Calculations on the point defect Se_Si in 1T-SiTe2 (5.56% Se) with HSE06+D3(BJ) (remark: doubtful: the k-mesh, or the interpolation on it, may be too coarse) yield an average DOS within approximately ±0.4 eV of the Fermi level of 0.293 states/eV per atom.
Calculations on ScCoRhSn [#47] with r2SCAN+rVV10 yield an average DOS within approximately ±0.4 eV of the Fermi level of 0.306 states/eV per atom, a spin polarization P close to the Fermi level of 26.99 %, a maximum local spin moment of 1.309 Bohr magnetons and a mixing enthalpy with respect to P4/mmm ScCo2Sn and P4/mmm ScRh2Sn of -2.243 meV/atom.
With SCAN, we obtain for the point defect Ge_C (next to 3 Nb and 1 Si) in ZrNb2Si2C5 [#156] (1 in 20) an average DOS within approximately ±0.4 eV of the Fermi level of 0.249 states/eV per atom.
With SOGGA, we obtain for the point defect Ru_Pt in Cr3Si-type Nb3Pt (25% Ru) an average DOS within approximately ±0.4 eV of the Fermi level of 0.960 states/eV per atom.
Calculations on LaCu2Zn2 [#139] with HSE06 yield an average DOS within approximately ±0.4 eV of the Fermi level of 0.534 states/eV per atom.
With r²SCAN, we obtain for a neutral Hg vacancy in HgBa2CuO4 [P4/mmm] (32-atom cell) an average DOS within approximately ±0.4 eV of the Fermi level of 0.245 states/eV per atom.
Calculations on In substituting for Pt in WPt2 [Immm] (25% In) with AM05 yield an average DOS within approximately ±0.4 eV of the Fermi level of 0.656 states/eV per atom.
Calculations on the neutral point defect Vac_Ti in Ti3Pd4 [#148] (28-atom cell) with WC yield an average DOS within approximately ±0.4 eV of the Fermi level of 1.095 states/eV per atom.
With PBEsol, we obtain for Y2Cr2C3 [#12] an average DOS within approximately ±0.4 eV of the Fermi level of 0.606 states/eV per atom.
Calculations on a neutral Ti interstitial in Ti6N [P-31m] (28-atom cell) with HISS yield an average DOS within approximately ±0.4 eV of the Fermi level of 0.471 states/eV per atom.
Calculations on a neutral Pt vacancy (site 4 of 5) in Pt5S4Se5Te [P3m1] (45-atom cell) with SOGGA yield an average DOS within approximately ±0.4 eV of the Fermi level of 0.331 states/eV per atom.
With r²SCAN, we obtain for MgLaScIn [#216] an average DOS within approximately ±0.4 eV of the Fermi level of 0.716 states/eV per atom.
With r²SCAN, we obtain for the neutral point defect Vac_Sn (4-fold site) in Pd2Sn4Sb [#166] (28-atom cell) an average DOS within approximately ±0.4 eV of the Fermi level of 0.432 states/eV per atom.
Calculations on the neutral point defect Vac_Nb in NbNiSn [#216] (24-atom cell) with HISS yield an average DOS within approximately ±0.4 eV of the Fermi level of 0.411 states/eV per atom.
With PBEsol, we obtain for the neutral point defect Mg_Zn in a sheet of MgZnBi (24-atom cell) an average DOS within approximately ±0.4 eV of the Fermi level of 0.222 states/eV per atom.
With PBEsol, we obtain for the neutral point defect Va_U in UVC2 [#62] (32-atom cell) (remark: doubtful: the average over energy may be far from the value at the Fermi level itself, and can even change the other way) an average DOS within approximately ±0.4 eV of the Fermi level of 0.874 states/eV per atom.